DFT results

Compound	Symmetry	Method	Plasma frequency [eV]	Rms Fermi velocity [×10⁵ m/s]	Resistivity times mean free path [×10⁻¹⁶ Ω m²]	Lowest plasma frequency [eV]	Highest plasma frequency [eV]	Resistivity times mean free path along best axis [×10⁻¹⁶ Ω m²]
MgTi2Sn	P4/mmm	r²SCAN	2.49	2.72	24.4	2.32	2.80	17.1